Simulation summary

HSE run on Nb2VCN2 (space group Amm2, #38) finished: electronic DOS in a window of about ±0.4 eV centered on the Fermi energy = 0.365 states/eV per atom
MACE-MPA-0 (machine-learned potential) run on LiNO2 (space group Imm2, #44) finished: volume = 11 Å³ per atom